{"formula": "amorphous gallium-zinc oxide (1:1 Ga:Zn)", "case": "O atom (neighbours Ga at 1.83 Å (which has 5 O), Ga at 1.90 Å (5 O), Zn at 2.18 Å (6 O)), pristine, quenched model 4, 1 eV broadening, energies calibrated against the measured ZnO peak", "xc": "r2SCAN with a full core hole", "remark": "not checked against measurements; a learned potential made the glass", "O K-edge XANES peak height (absolute cross section, peak 1 of 2) [Mb]": 1.24, "σ_abs at O K-edge peak 2 of 2 [Mb]": 0.57}
{"formula": "amorphous indium gallium zinc oxide with an atomic ratio of In:Ga:Zn = 2:3:1", "case": "O atom (neighbours Ga at 1.84 Å (which has 4 O), Ga at 1.84 Å (5 O), In at 2.21 Å (6 O)), pristine, quenched model 2, 1 eV broadening, energies calibrated against the measured ZnO peak", "xc": "r2SCAN with half a core hole", "remark": "not checked against measurements; a learned potential made the glass", "O K-edge XANES peak height (absolute cross section, peak 1 of 3) [Mb]": 1.12, "σ_abs at O K-edge peak 2 of 3 [Mb]": 0.93, "maximum cross-section of the 3rd of 3 peaks in the O K-edge absorption spectrum [Mb]": 0.91}
{"formula": "amorphous indium gallium zinc oxide with an atomic ratio of In:Ga:Zn = 3:2:1", "case": "O atom (neighbours In at 2.02 Å (which has 4 O), In at 2.07 Å (5 O), In at 2.19 Å (5 O); 2.58 Å from the defect) at an O vacancy (charge +2; the missing O was bonded to 4 In; nearest metals In at 2.3 Å, In at 2.5 Å, In at 2.6 Å, In at 2.9 Å and In at 3.2 Å), broadening = 1 eV, energy calibrated to expt. ZnO peak", "xc": "r2SCAN with a full core hole", "remark": "not checked against measurements; a learned potential made the glass", "O K-edge XANES peak height (absolute cross section, peak 1 of 3) [Mb]": 1.17, "σ_abs at O K-edge peak 2 of 3 [Mb]": 0.74, "maximum cross-section of the 3rd of 3 peaks in the O K-edge absorption spectrum [Mb]": 0.56}
{"formula": "amorphous gallium-zinc oxide (2:1 Ga:Zn)", "case": "O atom (neighbours Ga at 1.88 Å (which has 4 O), Zn at 2.01 Å (4 O), Zn at 2.03 Å (4 O), Zn at 2.03 Å (4 O)), pristine, quenched model 4, 1 eV broadening, energies calibrated against the measured ZnO peak", "xc": "r2SCAN with a full core hole", "remark": "not checked against measurements; a learned potential made the glass", "O K-edge XANES peak height (absolute cross section, peak 1 of 3) [Mb]": 1.69, "σ_abs at O K-edge peak 2 of 3 [Mb]": 0.75, "maximum cross-section of the 3rd of 3 peaks in the O K-edge absorption spectrum [Mb]": 0.37}
{"formula": "amorphous In-Zn oxide (In:Zn = 1:3)", "case": "O atom (of a hydroxyl; neighbours In at 2.10 Å (which has 6 O), In at 2.20 Å (5 O), In at 2.32 Å (6 O); H at 0.973 Å; 0.97 Å from the defect) at interstitial H (charge +1; as a hydroxyl; nearest metals Zn at 2.3 Å, In at 2.5 Å, In at 2.5 Å, In at 2.7 Å and In at 2.8 Å), 1 eV broadening, energy scale calibrated to ZnO's measured peak", "xc": "r2SCAN with half a core hole", "remark": "not checked against measurements; a learned potential made the glass", "O K-edge XANES peak height (absolute cross section, peak 1 of 2) [Mb]": 1.02, "σ_abs at O K-edge peak 2 of 2 [Mb]": 1.37}
{"formula": "a-InGaZnO₄ (low density, 5.24 g/cc)", "case": "O atom (neighbours Ga at 1.86 Å (which has 4 O), In at 2.19 Å (5 O), In at 2.33 Å (5 O), In at 2.36 Å (5 O)), pristine, quenched model 5, 1 eV broadening, energies calibrated against the measured ZnO peak", "xc": "r2SCAN with a full core hole", "remark": "not checked against measurements; a learned potential made the glass", "O K-edge XANES peak height (absolute cross section, peak 1 of 3) [Mb]": 0.91, "σ_abs at O K-edge peak 2 of 3 [Mb]": 0.89, "maximum cross-section of the 3rd of 3 peaks in the O K-edge absorption spectrum [Mb]": 0.88}
{"formula": "amorphous indium-gallium oxide (1:2 In:Ga)", "case": "O atom (of a hydroxyl; neighbours In at 2.13 Å (which has 6 O), In at 2.17 Å (6 O); H at 0.980 Å; 0.98 Å from the defect) at interstitial H (charge +1; as a hydroxyl; nearest metals Ga at 2.4 Å, In at 2.5 Å, Ga at 2.6 Å, In at 2.7 Å and Ga at 2.8 Å), broadening = 1 eV, energy calibrated to expt. ZnO peak", "xc": "LAK with a full core hole on r2SCAN geometries", "remark": "not checked against measurements; a learned potential made the glass", "O K-edge XANES peak height (absolute cross section, peak 1 of 2) [Mb]": 1.21, "σ_abs at O K-edge peak 2 of 2 [Mb]": 1.20}
{"formula": "amorphous indium-gallium oxide (2:1 In:Ga)", "case": "O atom (neighbours Ga at 2.07 Å (which has 5 O), In at 2.15 Å (6 O), In at 2.23 Å (5 O), In at 2.30 Å (6 O)), pristine, quenched model 5, 1 eV broadening, energies calibrated against the measured ZnO peak", "xc": "r2SCAN with half a core hole", "remark": "not checked against measurements; a learned potential made the glass", "O K-edge XANES peak height (absolute cross section, peak 1 of 2) [Mb]": 1.45, "σ_abs at O K-edge peak 2 of 2 [Mb]": 0.72}
{"formula": "amorphous In-Zn oxide (In:Zn = 2:1)", "case": "O atom (neighbours In at 2.09 Å (which has 5 O), In at 2.10 Å (5 O), Zn at 2.11 Å (5 O), In at 2.20 Å (5 O)), defect-free, quenched sample 3, 1 eV broadening, energy scale calibrated to ZnO's measured peak", "xc": "r2SCAN with half a core hole", "remark": "not checked against measurements; a learned potential made the glass", "O K-edge XANES peak height (absolute cross section, peak 1 of 2) [Mb]": 0.91, "σ_abs at O K-edge peak 2 of 2 [Mb]": 1.36}
{"formula": "amorphous indium gallium zinc oxide with an atomic ratio of In:Ga:Zn = 4:2:3", "case": "O atom (neighbours Ga at 1.85 Å (which has 5 O), Zn at 1.89 Å (4 O), Ga at 1.89 Å (4 O)), pristine, quenched model 6, 1 eV broadening, energies calibrated against the measured ZnO peak", "xc": "LAK with a full core hole on r2SCAN geometries", "remark": "not checked against measurements; a learned potential made the glass", "O K-edge XANES peak height (absolute cross section, peak 1 of 2) [Mb]": 0.98, "σ_abs at O K-edge peak 2 of 2 [Mb]": 1.09}
{"formula": "amorphous indium-zinc oxide (1:1 In:Zn)", "case": "O atom (neighbours Zn at 1.94 Å (which has 4 O), Zn at 2.04 Å (4 O), In at 2.17 Å (6 O), In at 2.45 Å (4 O); 3.85 Å from the defect) at an O vacancy (charge 0; the missing O was bonded to 1 In and 2 Zn; nearest metals Zn at 1.7 Å, In at 1.8 Å, Zn at 2.3 Å, Zn at 3.4 Å and Zn at 3.5 Å), broadening = 1 eV, energy calibrated to expt. ZnO peak", "xc": "LAK with a full core hole on r2SCAN geometries", "remark": "not checked against measurements; a learned potential made the glass; the structure isn't a minimum in HSE06", "σ_abs at the only O K-edge peak [Mb]": 0.89}
{"formula": "amorphous In-Zn oxide (In:Zn = 5:1)", "case": "O atom (neighbours In at 2.13 Å (which has 5 O), In at 2.21 Å (5 O), In at 2.22 Å (6 O), In at 2.23 Å (6 O)), defect-free, quenched sample 7, 1 eV broadening, energy scale calibrated to ZnO's measured peak", "xc": "r2SCAN with half a core hole", "remark": "not checked against measurements; a learned potential made the glass", "O K-edge XANES peak height (absolute cross section, peak 1 of 2) [Mb]": 1.39, "σ_abs at O K-edge peak 2 of 2 [Mb]": 0.93}
{"formula": "amorphous Ga-Zn oxide (Ga:Zn = 5:1)", "case": "O atom (neighbours Ga at 1.85 Å (which has 4 O), Ga at 2.02 Å (4 O), Ga at 2.06 Å (5 O), Ga at 2.13 Å (6 O)), defect-free, quenched sample 8, 1 eV broadening, energy scale calibrated to ZnO's measured peak", "xc": "r2SCAN with half a core hole", "remark": "not checked against measurements; a learned potential made the glass", "O K-edge XANES peak height (absolute cross section, peak 1 of 3) [Mb]": 1.20, "σ_abs at O K-edge peak 2 of 3 [Mb]": 1.37, "maximum cross-section of the 3rd of 3 peaks in the O K-edge absorption spectrum [Mb]": 0.80}
{"formula": "amorphous indium gallium zinc oxide with an atomic ratio of In:Ga:Zn = 5:1:3", "case": "O atom (of a hydroxyl; neighbours In at 2.11 Å (which has 6 O), Zn at 2.13 Å (5 O); H at 1.008 Å; 1.01 Å from the defect) at interstitial H (charge +1; as a hydroxyl; nearest metals In at 2.5 Å, In at 2.6 Å, Zn at 2.6 Å, In at 2.7 Å and Zn at 2.7 Å), broadening = 1 eV, energy calibrated to expt. ZnO peak", "xc": "LAK with a full core hole on r2SCAN geometries", "remark": "not checked against measurements; a learned potential made the glass", "O K-edge XANES peak height (absolute cross section, peak 1 of 4) [Mb]": 0.81, "σ_abs at O K-edge peak 2 of 4 [Mb]": 0.85, "maximum cross-section of the 3rd of 4 peaks in the O K-edge absorption spectrum [Mb]": 0.98, "O K-edge XAS intensity at the top of peak 4 of 4 (as a cross section) [Mb]": 0.97}
{"formula": "amorphous indium-zinc oxide (1:5 In:Zn)", "case": "O atom (neighbours Zn at 1.89 Å (which has 4 O), Zn at 1.92 Å (4 O), Zn at 1.95 Å (4 O), Zn at 2.39 Å (5 O)), pristine, quenched model 2, 1 eV broadening, energies calibrated against the measured ZnO peak", "xc": "LAK with a full core hole on r2SCAN geometries", "remark": "not checked against measurements; a learned potential made the glass", "O K-edge XANES peak height (absolute cross section, peak 1 of 2) [Mb]": 0.75, "σ_abs at O K-edge peak 2 of 2 [Mb]": 1.02}
{"formula": "amorphous indium-gallium oxide (1:5 In:Ga)", "case": "O atom (of a hydroxyl; neighbours Ga at 1.87 Å (which has 5 O), In at 2.19 Å (5 O); H at 0.978 Å; 0.98 Å from the defect) at interstitial H (charge +1; as a hydroxyl; nearest metals Ga at 2.4 Å, Ga at 2.5 Å, In at 2.7 Å, Ga at 2.8 Å and Ga at 3.0 Å), broadening = 1 eV, energy calibrated to expt. ZnO peak", "xc": "r2SCAN with half a core hole", "remark": "not checked against measurements; a learned potential made the glass", "σ_abs at the only O K-edge peak [Mb]": 1.71}
{"formula": "amorphous In-Ga-Zn oxide (In:Ga:Zn = 4:1:1)", "case": "O atom (neighbours Ga at 1.86 Å (which has 4 O), Zn at 1.96 Å (4 O), In at 2.07 Å (5 O)), defect-free, quenched sample 7, 1 eV broadening, energy scale calibrated to ZnO's measured peak", "xc": "r2SCAN with half a core hole", "remark": "not checked against measurements; a learned potential made the glass", "O K-edge XANES peak height (absolute cross section, peak 1 of 2) [Mb]": 1.14, "σ_abs at O K-edge peak 2 of 2 [Mb]": 0.58}
{"formula": "amorphous indium gallium zinc oxide with an atomic ratio of In:Ga:Zn = 1:3:6", "case": "O atom (neighbours Ga at 1.79 Å (which has 4 O), Zn at 1.91 Å (4 O), Zn at 1.94 Å (4 O)), pristine, quenched model 6, 1 eV broadening, energies calibrated against the measured ZnO peak", "xc": "r2SCAN with a full core hole", "remark": "not checked against measurements; a learned potential made the glass", "σ_abs at the only O K-edge peak [Mb]": 1.20}
{"formula": "amorphous indium gallium zinc oxide with an atomic ratio of In:Ga:Zn = 10:1:1", "case": "O atom (neighbours Zn at 1.92 Å (which has 4 O), In at 2.06 Å (5 O), In at 2.14 Å (6 O)), lower-energy rearrangement of defect-free quenched sample 3, with a broadening of 1 eV, photon energies calibrated to the peak measured for ZnO", "xc": "r2SCAN with half a core hole", "remark": "not checked against measurements; a learned potential made the glass", "O K-edge XANES peak height (absolute cross section, peak 1 of 3) [Mb]": 0.80, "σ_abs at O K-edge peak 2 of 3 [Mb]": 1.02, "maximum cross-section of the 3rd of 3 peaks in the O K-edge absorption spectrum [Mb]": 0.45}
{"formula": "amorphous indium-zinc oxide (1:2 In:Zn)", "case": "O atom (neighbours Zn at 2.05 Å (which has 5 O), Zn at 2.08 Å (4 O), Zn at 2.09 Å (4 O), Zn at 2.11 Å (5 O), Zn at 2.36 Å (6 O)), pristine, quenched model 3, 1 eV broadening, energies calibrated against the measured ZnO peak", "xc": "LAK with a full core hole on r2SCAN geometries", "remark": "not checked against measurements; a learned potential made the glass", "O K-edge XANES peak height (absolute cross section, peak 1 of 3) [Mb]": 1.43, "σ_abs at O K-edge peak 2 of 3 [Mb]": 0.61, "maximum cross-section of the 3rd of 3 peaks in the O K-edge absorption spectrum [Mb]": 0.37}
{"formula": "glassy Ga₂O₃", "case": "O atom (neighbours Ga at 1.82 Å (which has 4 O), Ga at 1.89 Å (4 O), Ga at 1.93 Å (4 O)), pristine, quenched model 5, 1 eV broadening, energies calibrated against the measured ZnO peak", "xc": "LAK with a full core hole on r2SCAN geometries", "remark": "not checked against measurements; a learned potential made the glass", "O K-edge XANES peak height (absolute cross section, peak 1 of 2) [Mb]": 1.05, "σ_abs at O K-edge peak 2 of 2 [Mb]": 1.17}
{"formula": "amorphous indium gallium zinc oxide with an atomic ratio of In:Ga:Zn = 1:3:2", "case": "O atom (neighbours Ga at 1.81 Å (which has 4 O), Zn at 1.89 Å (4 O), In at 2.17 Å (5 O)), pristine, quenched model 7, 1 eV broadening, energies calibrated against the measured ZnO peak", "xc": "LAK with a full core hole on r2SCAN geometries", "remark": "not checked against measurements; a learned potential made the glass", "O K-edge XANES peak height (absolute cross section, peak 1 of 2) [Mb]": 1.00, "σ_abs at O K-edge peak 2 of 2 [Mb]": 0.41}
{"formula": "amorphous indium gallium zinc oxide with an atomic ratio of In:Ga:Zn = 2:1:1", "case": "O atom (neighbours Ga at 1.86 Å (which has 5 O), Ga at 1.88 Å (5 O), Zn at 2.10 Å (4 O), In at 2.14 Å (6 O)), pristine, quenched model 8, 1 eV broadening, energies calibrated against the measured ZnO peak", "xc": "r2SCAN with half a core hole", "remark": "not checked against measurements; a learned potential made the glass", "σ_abs at the only O K-edge peak [Mb]": 1.40}
{"formula": "amorphous In-Ga-Zn oxide (In:Ga:Zn = 2:1:3)", "case": "O atom (neighbours Zn at 1.94 Å (which has 5 O), Zn at 1.94 Å (4 O), In at 2.15 Å (6 O), In at 2.28 Å (5 O)), defect-free, quenched sample 4, 1 eV broadening, energy scale calibrated to ZnO's measured peak", "xc": "r2SCAN with half a core hole", "remark": "not checked against measurements; a learned potential made the glass", "O K-edge XANES peak height (absolute cross section, peak 1 of 2) [Mb]": 0.74, "σ_abs at O K-edge peak 2 of 2 [Mb]": 1.15}